CaSn3Se4 in Pm-3m, #221 was studied in PBEsol (remark: doubtful), where its energy of mixing from SnSe and CaSe in the Fm-3m structure equals -2.984 meV/atom.